Relaxed structures from a DFT study of Ru(EtCp)2 adsorbed on amorphous Si3N4 with 4.3 NH2 and 4.3 NH per nm²

They can include metastable forms and reference structures, such as a clean host or a free molecule. Learned potentials proposed many of the starting structures, and made any amorphous part.

A slab (C14H46N46RuSi31), relaxed in r2SCAN+rVV10 with the first 39 atoms held:
138
Lattice="10.7284 0 0 0.5929 10.8538 0 0 0 33" pbc="T T F"
H 2.188 4.547 5
H 5.754 2.33 5.18
H 10.494 4.261 5.169
H 3.997 7.335 5.398
H 6.981 8.052 5.417
H 3.483 2.948 5.589
H 6.258 10.457 5.727
H 5.228 4.859 5.786
Si 1.007 4.577 5.898
H 1.956 8.568 6.009
H 10.335 1.802 6.179
N 3.734 6.919 6.282
Si 5.192 1.868 6.478
N 3.711 2.662 6.536
N 8.811 6.255 6.483
H 2.967 10.382 6.474
N 5.474 0.144 6.553
H 8.732 0.884 6.606
H 11.187 8.916 6.608
N 0.959 6.191 6.706
Si 7.428 7.49 6.714
N 8.138 0.096 6.828
Si 4.791 5.75 6.882
Si 2.231 7.385 6.867
N 10.335 8.554 7.019
N 1.193 3.546 7.276
Si 10.277 6.88 7.401
N 3.258 10.443 7.433
Si 10.619 2.415 7.501
N 6.178 6.616 7.522
Si 6.697 0.455 7.707
N 6.376 2.136 7.84
Si 2.889 3.427 7.774
Si 9.291 9.658 7.783
Si 8.696 4.95 7.914
N 7.897 8.588 7.904
N 9.094 3.269 7.985
N 3.942 4.813 8.137
N 2.371 7.853 8.543
Si 2.262 0.794 8.616
N 0.54 1.139 8.562
Si 3.485 9.26 8.627
Si 7.495 3.03 8.838
N 9.801 5.962 8.789
N 7.274 4.741 8.894
N 3.081 2.259 8.994
N 4.979 8.623 8.996
Si 6.637 8.917 9.038
Si 6.422 6.2 9.217
N 7.098 10.531 9.344
N 9.639 10.526 9.313
Si 3.913 5.098 9.821
N 3.429 10.557 9.807
Si 10.521 0.269 9.893
Si 1.96 7.069 10.098
N 7.028 7.593 10.105
N 2.284 5.346 10.25
N 5.01 6.281 10.249
N 7.785 2.46 10.46
Si 10.04 5.745 10.453
Si 8.421 10.34 10.51
Si 3.651 2.444 10.62
N 4.623 3.794 10.601
Si 4.702 7.943 10.613
N 0.964 9.68 10.591
N 10.528 4.112 10.828
N 11.109 7.058 10.762
N 3.033 7.992 11.141
N 4.741 1.269 11.242
N 10.471 1.352 11.27
Si 9.432 2.775 11.273
Si 4.378 10.706 11.264
Si 1.47 4.258 11.382
Si 10.637 8.582 11.42
N 8.959 8.864 11.369
Si 6.448 1.776 11.545
H 5.07 4.027 11.481
N 8.733 6.031 11.522
Si 7.917 7.512 11.547
N 2.214 2.683 11.567
N 5.253 9.274 11.595
Si 2.141 9.374 11.822
N 7.381 0.389 11.9
Si 1.263 1.396 12.221
H 8.56 5.315 12.22
N 2.939 10.834 12.309
H 5.813 9.13 12.429
H 7.848 10.67 12.723
N 6.191 2.858 12.844
N 9.005 3.213 12.904
N 1.655 4.957 12.93
N 0.859 8.835 12.867
N 7.036 7.653 13.041
H 1.435 5.926 13.101
H 6.905 3.475 13.199
H 6.336 6.946 13.238
H 8.577 2.461 13.432
H 5.364 2.784 13.413
H 9.849 3.477 13.403
H 0.966 8.195 13.646
H 1.472 4.397 13.749
N 0.781 1.818 13.836
H 3.199 7.329 13.842
H 7.632 7.734 13.857
H 10.154 6.593 13.956
H 10.72 1.273 14.165
H 1.534 1.69 14.504
H 4.869 9.806 14.592
H 2.373 9.889 14.789
C 3.198 7.184 14.914
C 10.266 6.567 15.031
H 3.485 4.976 15.084
H 3.732 0.498 15.241
H 10.585 4.387 15.419
C 4.384 10.28 15.448
C 3.363 5.929 15.576
H 10.025 8.709 15.646
C 2.991 9.682 15.665
C 10.48 5.389 15.808
C 10.178 7.677 15.929
C 3.063 8.209 15.907
Ru 1.423 6.765 16.137
H 5.019 10.131 16.324
H 2.506 10.162 16.522
C 3.337 6.168 16.984
C 10.526 5.755 17.191
C 3.153 7.57 17.185
H 10.788 2.934 17.294
C 10.337 7.174 17.258
H 1.619 3.706 17.577
H 3.443 5.425 17.76
C 0.638 3.515 18.015
H 3.091 8.074 18.139
H 10.318 7.76 18.165
C 10.667 4.826 18.356
H 9.668 4.608 18.755
H 0.769 2.899 18.906
H 0.478 5.342 19.155

A slab (C14H46N46RuSi31), relaxed in r2SCAN+rVV10 with the first 39 atoms held:
138
Lattice="10.7284 0 0 0.5929 10.8538 0 0 0 33" pbc="T T F"
H 2.188 4.547 5
H 5.754 2.33 5.18
H 10.494 4.261 5.169
H 3.997 7.335 5.398
H 6.981 8.052 5.417
H 3.483 2.948 5.589
H 6.258 10.457 5.727
H 5.228 4.859 5.786
Si 1.007 4.577 5.898
H 1.956 8.568 6.009
H 10.335 1.802 6.179
N 3.734 6.919 6.282
Si 5.192 1.868 6.478
N 3.711 2.662 6.536
N 8.811 6.255 6.483
H 2.967 10.382 6.474
N 5.474 0.144 6.553
H 8.732 0.884 6.606
H 11.187 8.916 6.608
N 0.959 6.191 6.706
Si 7.428 7.49 6.714
N 8.138 0.096 6.828
Si 4.791 5.75 6.882
Si 2.231 7.385 6.867
N 10.335 8.554 7.019
N 1.193 3.546 7.276
Si 10.277 6.88 7.401
N 3.258 10.443 7.433
Si 10.619 2.415 7.501
N 6.178 6.616 7.522
Si 6.697 0.455 7.707
N 6.376 2.136 7.84
Si 2.889 3.427 7.774
Si 9.291 9.658 7.783
Si 8.696 4.95 7.914
N 7.897 8.588 7.904
N 9.094 3.269 7.985
N 3.942 4.813 8.137
N 2.371 7.853 8.543
Si 2.264 0.796 8.616
N 0.542 1.139 8.559
Si 3.486 9.261 8.629
Si 7.498 3.028 8.84
N 9.792 5.975 8.784
N 7.277 4.741 8.898
N 3.081 2.262 8.999
N 4.982 8.626 8.99
Si 6.639 8.921 9.039
Si 6.424 6.2 9.217
N 7.105 10.532 9.345
N 9.648 10.528 9.312
Si 3.921 5.088 9.826
N 3.43 10.56 9.809
Si 10.529 0.273 9.899
Si 1.967 7.061 10.099
N 7.022 7.596 10.111
N 5.011 6.279 10.246
N 2.299 5.336 10.293
Si 10.029 5.749 10.439
N 7.792 2.456 10.461
Si 8.432 10.338 10.508
Si 3.652 2.445 10.628
N 4.635 3.787 10.605
Si 4.715 7.943 10.606
N 0.963 9.68 10.603
N 10.507 4.109 10.763
N 0.386 7.045 10.762
N 3.041 7.994 11.124
N 4.744 1.269 11.249
N 10.494 1.36 11.271
Si 9.446 2.766 11.264
Si 4.385 10.703 11.264
Si 1.42 4.227 11.367
Si 10.646 8.57 11.425
N 8.97 8.86 11.363
Si 6.458 1.77 11.545
H 5.102 4.01 11.48
N 8.738 6.038 11.525
N 2.212 2.691 11.577
Si 7.919 7.519 11.552
N 5.263 9.274 11.586
Si 2.148 9.362 11.818
N 7.39 0.383 11.899
H 8.519 5.308 12.191
Si 1.289 1.38 12.268
N 2.954 10.812 12.32
H 5.81 9.129 12.43
H 7.871 10.667 12.726
N 6.216 2.877 12.831
N 9.082 3.241 12.902
N 0.882 8.796 12.871
N 1.266 4.803 12.993
N 7.056 7.681 13.047
H 1.078 5.791 13.103
H 3.465 6.437 13.081
H 6.992 3.403 13.206
H 9.86 3.768 13.297
H 6.329 7.015 13.285
H 8.809 2.495 13.529
H 5.467 2.706 13.483
H 2.003 4.546 13.637
H 1.043 8.117 13.604
N 0.967 1.622 13.937
H 7.65 7.807 13.857
C 3.875 6.71 14.042
H 3.633 8.942 14.062
H 0.212 2.222 14.228
H 0.964 0.763 14.469
C 3.959 8.04 14.558
H 10.708 6.584 14.778
H 4.53 4.756 14.923
C 4.441 5.828 15.014
H 3.999 10.734 15.502
C 0.544 6.618 15.698
C 4.577 7.995 15.847
Ru 2.722 6.836 15.901
H 1.018 4.463 16.044
C 4.873 6.62 16.125
H 0.563 8.795 16.21
C 1.074 5.485 16.387
C 0.835 7.783 16.47
H 5.955 9.482 16.453
C 3.993 10.362 16.529
C 4.931 9.172 16.7
H 2.967 10.074 16.77
H 5.349 6.253 17.023
H 3.69 0.332 17.183
H 3.778 4.091 17.423
H 2.285 3.18 17.621
C 1.692 5.939 17.598
C 1.538 7.364 17.641
H 4.954 8.857 17.748
C 2.993 3.831 18.135
H 1.898 8.007 18.432
C 2.315 5.09 18.662
H 3.438 3.259 18.951
H 3.036 5.7 19.215
H 1.538 4.808 19.384
